First-principles data

Compound	Symmetry	System	Functional	Remark	Direction-averaged surface stress (tensile positive) [N/m]
Cu4Ge (copper germanide)	I4/m, no. 87	(121)-oriented surface, terminated by Cu4Ge over Cu4Ge	r2SCAN meta-GGA	-	3.1
LaSnO (lanthanum tin oxide)	P4/nmm, no. 129	(101)-oriented surface, terminated by Sn over O	r2SCAN meta-GGA	-	0.1
CaZnGe (calcium zinc germanide)	P-6m2, no. 187	(0001)-oriented surface, terminated by half a layer of Ca over ZnGe	r2SCAN meta-GGA	-	-1.1
epsilon-tricopper antimonide (011) surface	-	terminated by Cu over Cu and Cu	r2SCAN meta-GGA	-	0.9
Mn2CrO5 (manganese chromium oxide)	P-1, no. 2	(-322)-oriented surface, terminated by Mn2CrO5 over Mn2CrO5	r2SCAN meta-GGA	-	-0.3
Ba2MgAl2As4 (barium magnesium aluminum arsenide)	C2/m, no. 12	(100)-oriented surface, terminated by As over Al	r2SCAN+rVV10	-	0.1
TlSnPS4 (010) surface	Pna2_1, no. 33	terminated by Tl (out of TlPS) over S, S, PS (out of TlPS), Sn, S, S, Sn, TlPS, S, S, S, S, TlPS and Sn	r2SCAN+rVV10	-	0.1
Ti3Sn	Pm-3m	(110) surface, ending in half a plane of Ti over TiSn	r2SCAN meta-GGA	-	1.1
Pr3NS3	Pnma	(101) surface, ending in half a plane of S over half a plane of S and Pr	r2SCAN meta-GGA	4f levels left out	-0.5
DyP5 (dysprosium phosphide)	P2_1/m, no. 11	(010)-oriented surface, terminated by half a layer of DyP over P	r2SCAN meta-GGA	4f levels left out	1.1
intermetallic SrMgAu (100) surface	Pnma, no. 62	terminated by Sr over Mg	r2SCAN meta-GGA	-	1.1
PtSnS (platinum tin sulfide)	Pca2_1, no. 29	(120)-oriented surface, terminated by Pt over Sn2S2	r2SCAN meta-GGA	-	-0.2
Bi2InS4 (bismuth indium sulfide)	Pbam, no. 55	(100)-oriented surface, terminated by Bi over S, S and In	r2SCAN meta-GGA	-	0.1
silver bismuthate (0001) surface	R-3, no. 148	terminated by Ag over 3 O	r2SCAN meta-GGA	-	-0.9
Y4PdAg2Ga	R-3m	(10-11) surface, ending in half a plane of Pd over Y	r2SCAN meta-GGA	-	0.6
HfSe3	Cmcm	(130) surface, ending in Se over Se (out of HfSe), Hf (out of HfSe), Se and Se	r2SCAN+rVV10	-	0.3